According to LDA, BaSrAu4O8 (I-4) (remark: doubtful: it includes the strain energy of another functional's geometry) has an E_mix (ref. BaAu2O4 and SrAu2O4, both I41/a) of 4.910 meV per atom.